DFT results

compound & space group & system & method & remark & result \\
\hline
aqueous equilibrium [LaF5]²⁻ + F⁻ ⇌ [LaF6]³⁻ & - & - & LC-ωPBE-D3(BJ)/SMD//B3LYP-D4 with no outer waters & the same calculation in ωB97M-V/SMD missed its lab check; the method's mean absolute error on like measurements is 8.8 log units & log10 of the binding constant at 25 °C 3.9 \\
third transition state in the aqueous cleavage of the Si-O bond of SiF3-OSi(OH)2F (a cluster model of SiO2) by water (helped by H3PO4) & - & 3 further explicit waters, etchant at 1 mol/L, associative path; at this point: Si-O breaks and H transfer & B3LYP-D4/C-PCM & - & Si-O distance (bond to the leaving group) 2.148 Å; magnitude of the imaginary frequency 116 cm-1 \\
wurtzite GaN with Be on 16.7% of the cation sites and Sn on 16.7% of the cation sites & - & stress-free, one quasi-random Ga32Be8Sn8N48 cell & DFT (LDA) & not checked against measurements & electromechanical coupling kt² 2.2 % \\
bare Ru(0001) facet & - & reaction TiCl3* → TiCl2* + Cl* (further dissociation; following TiCl4 → TiCl3* + Cl*; the grafted Ti is bonded to three Ru of the surface), 1.01 nm² cell & RPBE//r2SCAN+rVV10 & not checked against measurements; a higher saddle may lie on the way; the saddle covers only a later part of the step & activation barrier (from the start of the path) 0.07 eV; reverse barrier 0.22 eV; overall barrier (largest rise from any state to a later one) 0.12 eV \\
grain-boundary Mo in fcc Cu, S11 (113)[1-10] symmetric tilt boundary & - & one solute atom per 0.85 nm² & RPBE & the same calculation in r2SCAN missed its lab check & segregation energy from a substitutional site in bulk Cu (negative if bound) (most stable site) -0.12 eV \\
the aqueous equilibrium [Ru(H2O)6]³⁺ + C9H6NO⁻ ⇌ [Ru(C9H6NO)(H2O)4]²⁺ + 2 H2O & - & ligand, in any protonation state: 8-hydroxyquinolinate & r2SCAN-D4/SMD//B3LYP-D4 with no outer waters & the same calculation in ωB97M-V/SMD missed its lab check; the method's mean absolute error on like measurements is 8.8 log units & log10 of the binding constant at 25 °C 39.1 \\
AlB2-type ScB2 & - & - & RPBE + Boltzmann transport with electron-phonon scattering & the same calculation in r2SCAN missed its lab check on Hall coefficients for a constant mean free path & ordinary weak-field Hall coefficient at 295 K (negative if electron-like) (field along a) 0.772 ×10⁻¹⁰ m³/C; ordinary weak-field Hall coefficient at 295 K (negative if electron-like) (field along c) -0.291 ×10⁻¹⁰ m³/C; ordinary weak-field Hall coefficient at 295 K (negative if electron-like) (averaged over directions) 0.418 ×10⁻¹⁰ m³/C; phonon-limited Hall mobility at 295 K (from the means over directions) 5.0 cm²/(V s) \\
m-HfO2(-111), clean surface & - & etch step HF(g) → F (on 1 Hf) + H (on 1 O) (HF splitting its H-F bond, starting over Hf and O), 1.31 nm² cell & r2SCAN+rVV10 & - & zero-point correction to the adsorption energy before reaction 0.08 eV; zero-point correction to the reaction energy (from the separated reactants to the product) 0.11 eV \\
Ir substituting for one Al atom at a depth of 4.2 Å in Al/Ni-terminated NiAl(110) & - & - & rev-vdW-DF2 & - & height of Ir above the clean surface's top atoms -4.16 Å; displacement of Ir from the lattice site 0.01 Å; distance from Ir to the nearest Ni 2.61 Å; distance from Ir to the nearest Al 2.76 Å; Bader charge of Ir -1.41 e; largest displacement of a host atom 0.13 Å \\
otherwise H-passivated Si(110) surface & - & reaction SiH2Cl* → SiH* + HCl(g) (elimination from an adsorbed fragment; the group's Cl leaves with one of its own H atoms) at two bonded surface atoms (Si-SiH2Cl and Si-H), 1.25 nm² cell & transition-state theory on RPBE//r2SCAN+rVV10 & not checked against measurements; the products lie above the transition state & log10 of the rate constant of crossing the barrier in s⁻¹ (400 °C) -4.8; log10 of the rate constant of crossing the barrier in s⁻¹ (600 °C) -0.6; log10 of the rate constant of crossing the barrier in s⁻¹ (800 °C) 2.0; log10 of the rate constant of crossing the barrier in s⁻¹ (1000 °C) 3.8 \\
gas-phase reaction PI3 → PI2 + I & - & - & PBE0-D3(BJ) & - & bond dissociation enthalpy at 298 K 180.6 kJ/mol; reaction entropy at 298 K and 1 bar 138 J/(mol K) \\
amorphous InGaZnO4 generated with a cooling rate of 3 K/ps & - & Ga atom (bonded to 4 O; 3.93 Å from the defect) at an O vacancy holding one H (charge +1; as H on metal; the missing O was bonded to 1 In, 1 Ga and 2 Zn; nearest metals Zn at 1.8 Å, In at 2.2 Å, Zn at 2.3 Å, Zn at 3.0 Å and Ga at 3.1 Å) & HSE06 on r2SCAN geometries & such values missed their lab check; a learned potential made the glass & quadrupole coupling C_Q of ⁷¹Ga -17.1 MHz \\
Al7BN8 & Cm & substitutional Sn on the Al site (Sn_Al), an ordered alloy, on the 4b site with 4 N neighbours at a mean 1.90 Å & DD-RSH-CAM & this method missed its lab check & highest stable charge 1 e; lowest stable charge -1 e \\
two-atom system of uncharged Be and Os in free space & - & lowest electronic state found & scalar-relativistic r2SCAN & - & highest occupied orbital energy (0.45 Å apart) -5.26 eV; highest occupied orbital energy (0.5 Å apart) -4.87 eV; highest occupied orbital energy (0.6 Å apart) -4.40 eV; highest occupied orbital energy (0.7 Å apart) -4.17 eV; highest occupied orbital energy (0.8 Å apart) -4.04 eV; highest occupied orbital energy (0.9 Å apart) -3.96 eV \\
[Au(H2O)4]³⁺(aq) + C6H5N3(aq) ⇌ [Au(C6H5N3)(H2O)3]³⁺(aq) + H2O & - & ligand, in any protonation state: benzotriazole & LC-ωPBE-D3(BJ)/SMD//B3LYP-D4 with no outer waters & the same calculation in ωB97M-V/SMD missed its lab check; the method's mean absolute error on like measurements is 8.8 log units & log10 of the binding constant at 25 °C 14.1 \\
reaction CuI* + H* → Cu* + HI* on Al-terminated θ-CuAl2(001) & - & - & harmonic transition-state theory on rev-vdW-DF2 & this method missed its lab check on barriers; a lower path, on which other bonds change too, may exist; only an estimate, as no saddle converged & log10 of the forward rate constant in s⁻¹ (200 °C, per site at unit coverages) -6.1; log10 of the forward rate constant in s⁻¹ (300 °C, per site at unit coverages) -2.8; log10 of the forward rate constant in s⁻¹ (400 °C, per site at unit coverages) -0.4 \\